First-principles data

rutile TiO2 with 1 Ti replaced by Sr and 2 O by F in a supercell of 16 formula units, stress-free P1 cell, most stable atomic arrangement found, axes from the ideal rutile unit cell (a ≤ b)
functional: r2SCAN+rVV10
remark: not checked against measurements; the rutile cell can't hold a distortion that may lower it
cell parameter a: 4.628 Å
lattice parameter b: 4.636 Å
c-axis lattice constant: 3.009 Å
V_f.u.: 32.27 Å3
greatest deviation of any interaxial angle from 90°: 0.8 deg

strontium interstitial in hydrogenated silicon nitride glass (SiN:H), 20 at.% hydrogen, charge state +2, averaged over the lowest-energy site in each cell
functional: DFT-r2SCAN
remark: this method missed its lab check; the glass is a bond-switching model; the guest binds to a flaw of the glass in some cells
shortest Sr–X distance (X = any atom): 2.54 Å

the gas-phase dissociative ionization e⁻ + AlH3(NMe3) → AlH3⁺ + NMe3 + 2 e⁻
functional: PBE0-D3(BJ)//ωB97X-D3(BJ)
remark: not checked against measurements
0 K thermochemical limit for the reaction: 11.59 eV

Si(001)-(2×1):H with one Sb atom at the nearest non-bonded equivalent top-layer site to the reaction site, reaction H* + H* → H2(g) (recombinative desorption) at neighbouring atoms of two dimers in one row (Si-H and Si-H), Sb without H, 2.36 nm² supercell
functional: ωB97M-V//r2SCAN+rVV10
remark: r2SCAN+rVV10 missed its lab check on barriers
forward reaction barrier, E_a,fwd: 2.84 eV
energy barrier of the reverse surface reaction, from adsorbed products: 0.17 eV
overall kinetic barrier for reaction and desorption (largest cumulative climb between any state and a later one): 2.84 eV

bare Si(100), with buckled dimers (p(2×2)), Cl atom (bonded to Si of the surface; one of 3 alike) of reacted PCl3 (split into P (on Si) and 3 × Cl (on Si)), coverage 0.85 per nm²
functional: r2SCAN on r2SCAN+rVV10 geometries
remark: other products may be lower
net Bader charge of the chlorine atom in the ground state: -0.75 e
Bader atomic charge q(Cl) in the core-hole final state, hole charge counted: -0.02 e
number of electrons gained by the adsorbate on core-hole formation from Bader analysis, which overestimates the charge transfer: 0.25
peak-to-peak variation of the initial-state chlorine 2p3/2 shift among like atoms: 0.12 eV

SiO2 on the polar faces of Al0.25Ga0.75N, N atom (bonded to 2 Al at 1.85 to 1.87 Å and 2 Ga at 1.91 to 1.98 Å; 0.9 Å into the Al0.25Ga0.75N from the interface at the N face (000-1) of Al0.25Ga0.75N) in a stack
functional: r2SCAN ΔSCF on HSE06 geometries
remark: atoms' shifts narrowly missed their lab check; one small model of the interface
N 1s chemical shift from the average binding energy in the bulk-like region of the Al0.25Ga0.75N: -0.22 eV

non-crystalline SiO2 carrying 4.1 OH per nm² of surface, surface Si atom (bonded to 3 O, and to O of the adsorbate; 1.3 Å below the adsorbate-free surface's top heavy atom) beside reacted acetone (inserted into a surface Si-O bond), at a coverage of 0.69/nm²
functional: r2SCAN ΔSCF on r2SCAN+rVV10 geometries
remark: its lab check passed, but had no case like this; one small patch, and a learned potential made the glass; the surface is metastable, as it has a lower form; other products may be lower
binding energy E_b of the silicon 2p3/2 level with respect to the vacuum level of the surface without adsorbates (calibrated to one measured line): 109.01 eV
ΔE_B(Si 2p3/2) relative to the substrate line: 0.15 eV
initial-state contribution to the Si 2p3/2 core-level shift relative to the substrate peak: 0.00 eV
final-state (screening) contribution to the Si 2p3/2 binding energy shift from the substrate line: 0.15 eV

isolated system of one neutral nitrogen atom and one neutral sodium atom, lowest state identified, negative values mean the sodium end is negative
functional: scalar-relativistic r2SCAN
dipole moment at R = 0.7 Å: 6.73 D
dipole moment at R = 0.8 Å: 6.64 D
dipole moment at R = 0.9 Å: 6.53 D
dipole moment at R = 1 Å: 6.35 D
dipole moment at R = 1.1 Å: 6.13 D
dipole moment at R = 1.2 Å: 5.94 D

gaseous Mo(N(CH3)2)Cl3
functional: r2SCAN-D4//ωB97X-D3(BJ)
remark: the singlet is spin-contaminated, so the true gap may be twice this
singlet energy relative to the triplet: 34.4 kJ mol⁻¹

adsorbate-free (111) surface of CoSi2 with Si/Co/Si as its top three atomic layers, surface Si atom (bonded to 3 Co and 2 Si, and to Cl and Zr of the adsorbate; 0.1 Å below the adsorbate-free surface's top heavy atom; one of 2 alike) beside reacted ZrCl4 (split into Cl3Zr (on Co and Si) and Cl (on Co and Si)), at a coverage of 0.91/nm²
functional: PBEsol ΔSCF on r2SCAN+rVV10 geometries
remark: its lab check passed, but had no case like this; other products may be lower
Si 2p3/2 binding energy (referenced to the Fermi level, calibrated to one measured line): 99.67 eV
ΔE_B(Si 2p3/2) relative to the substrate line: 0.10 eV

Ga2O3 (amorphous), O atom (neighbours Ga at 1.85 Å (which has 5 O), Ga at 1.87 Å (4 O), Ga at 1.92 Å (5 O)), defect-free, melt-quenched sample 3, broadened by 1 eV, energy scale aligned to the experimental peak of ZnO
functional: r2SCAN with a full core hole
remark: such values missed their lab check; a learned potential made the glass
photon energy at which the O K-edge absorption cross section first reaches 0.25 Mb: 532.68 eV
centre of gravity of the oxygen K-edge X-ray absorption spectrum over 528–548 eV: 539.00 eV
E_peak (O K-edge XAS, peak 1 of 3): 534.4 eV
E_peak (O K-edge XAS, 2nd of 3 peaks): 539.1 eV
hν at O K-edge XAS peak 3 of 3: 541.3 eV

Si_db + F (site back-bonded to three Si) near the interface of a HfO2 film on a Si(001) substrate, 0.6 Å deep in Si, interface 1, top HfO2/Si(001) interface
functional: DFT-HSE06
remark: one site in one model; the site was built around H, so may be tight; a lower structure may be missing; not checked against measurements
binding energy E_b vs. F_i located 7.9 Å into the Si (E_F at mid-gap of Si, positive = bound): 2.67 eV
E_b (relative to F_i at 7.9 Å depth in Si, E_F = E_C of Si, positive if bound): 2.45 eV

H interstitial at a (131) twin boundary in C54-phase TiSi2, 1.37 at./nm² of solute, a < b < c
functional: DFT-PBEsol
remark: not checked against measurements
segregation energy relative to the equivalent site in bulk TiSi2 (negative if bound), most stable site: -0.31 eV

gas-phase dissociation InMe3(SMe2) → InMe3 + Me2S
functional: ωB97M-V//ωB97X-D3(BJ)
remark: not checked against measurements
bond strength (BDE, 0 K): 0.55 eV

monoclinic hafnia (space group P21/c, #14), defect pair of a substitutional C impurity at the O site and a substitutional Sr impurity at the Hf site, charge +2, at a 3-fold site of O, C1 symmetry, local vibrational mode: the 3rd highest of 3, mostly of atoms other than the defect's C
functional: PBEsol at r2SCAN's lattice
remark: its lab check passed, but had no case like this; may lie within the host's longitudinal optical band
ν_harm: 830 cm⁻¹

clean (0001) surface of ruthenium, reaction C6H13S* → C6H12 + SH* at a full inhibitor layer of hexanethiol (bound by HexSH → C6H13S* + ½ H2; 5.7 per nm²), 1.57 nm² surface unit cell
functional: transition-state theory on optB88-vdW//r2SCAN+rVV10
remark: r2SCAN+rVV10 missed its lab check on layers' densities and losses; a lower path may exist; with estimated vibrations
Arrhenius activation energy for the forward reaction (250 °C): 1.57 eV
lg(k_forward/s⁻¹) at 250 °C: -1.9
log10 of the backward rate constant (s⁻¹) at 250 °C: 10.2

initially bare RuAl(110), after adsorbing 4.0 O per nm², 1.00 nm² cell
functional: RPBE//r2SCAN+rVV10
remark: r2SCAN+rVV10 missed its lab check on level shifts; r2SCAN+rVV10's magnetism here may be an artefact; this coverage is unstable against its neighbours, or a lower structure was missed
work function (WF): 5.00 eV
work function change relative to the unmodified surface: 0.41 eV

C (space group Fd-3m), F on C's site, charge 0, spin 3/2, about C3v symmetry, nucleus: C with 4 C at 1.53 to 1.55 Å, 2.32 Å from the atom with the most spin, mean of 6 alike
functional: r2SCAN on HSE06 geometries
remark: a state with opposed spins is lower; not HSE06's ground state
N↑ − N↓ in the atom's Voronoi cell: 0.037 electrons

In(NH2)2 + Cl⁻ channel of DEA to gaseous InCl(NH2)2
functional: PBE0-D3(BJ)//ωB97X-D3(BJ)
remark: not checked against measurements
0 K thermochemical limit for the reaction: 0.46 eV

oxygen vacancy in free-standing single-layer BiOCl
functional: rev-vdW-DF2
most stable charge state for E_F at midgap: 2 e

amorphous Ta2O5 with 4.7 OH per nm², carrying the product of O-H* + MoO2Cl2 → O-MoO2Cl* + HCl, reaction MoO2Cl* + H2 → MoHO2* + HCl, 1.27 nm² cell
functional: rev-vdW-DF2//r2SCAN+rVV10
remark: not checked against measurements; one patch of a glass that a learned potential made; the precursor's own reaction is doubtful; the reference surface relaxed to a lower form; the slab has a lower form
activation barrier relative to the adsorbed state: 1.43 eV
E_TS relative to the separated reactants: 1.35 eV
reaction energy from the separated reactants to the adsorbed products: 1.09 eV
net reaction energy with reactants and products at infinite separation: 1.45 eV
energy of desorption of the volatile product: 0.36 eV

CH2NC* dissociation into CHNC* + H* on ScSi(010) (Sc/Si termination, c < a < b setting)
functional: optB88-vdW//rev-vdW-DF2
remark: the same calculation in rev-vdW-DF2 missed its lab check
reaction barrier measured from the adsorbed reactant: 1.13 eV

SiCl2SiCl3 adsorbed on the Si-terminated TiSi(210) surface (b < c < a)
functional: RPBE//rev-vdW-DF2
remark: the same calculation in rev-vdW-DF2 missed its lab check
ΔE_form with HCl, SiH4 and H2 gases as the energy reference: -3.92 eV

gas-phase GeH(CF3) fragmentation yielding GeH and CF3
functional: ωB97M-V//ωB97X-D3(BJ)
remark: not checked against measurements
bond strength (BDE, 0 K): 2.74 eV

Ce-alloyed polar Pca2₁ Hf0.5Zr0.5O2 with Ce on 12.5% of cation sites, (111) film, ε_xx = ε_yy = -2%, single SQS cell (Hf14Zr14Ce4O64)
functional: r2SCAN+rVV10
volume per cation: 33.80 Å3
mean polar shift of the anions from ideal fluorite positions: 0.271 Å
average in-plane stress (positive = tensile, negative = compressive): -7.4 GPa

initially bare Mo(110), after adsorbing 10.7 Br per nm², reaction Br(g) → Br(surface), 0.84 nm² cell
functional: rev-vdW-DF2//r2SCAN+rVV10
remark: r2SCAN+rVV10 missed its lab check
integral reaction energy at this coverage, averaged from zero coverage: -3.25 eV

reaction Ti(CH3CH(CH3)O)3(NH)* → Ti(CH3CH(CH3)OH)(CH3CH(CH3)O)2N* on N/Ti-terminated TiN(100)
functional: RPBE//rev-vdW-DF2
remark: no saddle, and the path may rise further
barrier along the proposed path, relative to the adsorbed reactant: 1.41 eV

ordered Hf0.5Zr0.5O2 (space group Pc, #7), defect pair of a substitutional Si impurity at the Hf site and a Zr vacancy defect, polar orthorhombic phase, Hf and Zr in alternate (001) planes, charge -4, C1 symmetry, local vibrational mode: the 2nd highest of 4, mainly a stretch of O-Si
functional: DFT-r2SCAN
remark: its lab check passed, but had no case like this
change in harmonic wavenumber when the defect's silicon-28 atom is replaced by silicon-30: -9.5 cm⁻¹
Δω_harm (¹⁶O → ¹⁸O at an O site 1.63 Å from the defect Si): -24.6 cm⁻¹

bare Ge(100), with buckled dimers (p(2×2))
functional: HSE06+D3(BJ)//r2SCAN+rVV10
remark: a thin slab's edges, which may be those of its other face
valence band maximum relative to the vacuum level: -5.05 eV
conduction band minimum relative to the vacuum level: -4.41 eV

isolated system of one neutral iron atom and one neutral rhodium atom, energies in the center-of-mass system, collision at zero impact parameter, lowest state found
functional: scalar-relativistic LDA
remark: not checked against measurements
distance of closest approach r_0 at E = 1000 eV: 0.600 Å
distance of closest approach r_0 at E = 3000 eV: 0.4232 Å

GaN (wurtzite), In content 33.3% of cation sites, (0001) film, ε_xx = ε_yy = -2%, single SQS cell (Ga32In16N48)
functional: r2SCAN+rVV10
remark: this method missed its lab check
ε∞ (E ⊥ c): 5.97
electronic contribution-only relative permittivity ε_∞,33, 3 ∥ c: 6.34

tetragonal pentamolybdenum trisilicide
functional: r2SCAN + Boltzmann transport
remark: this method missed its lab check; the mean free path is too short for Boltzmann transport to be reliable
ρ_a(295 K), phonon-limited: 39.7 micro-ohm cm
electron-phonon resistivity at 295 K along [001]: 47.9 micro-ohm cm
direction-averaged phonon-limited resistivity at 295 K: 42.1 micro-ohm cm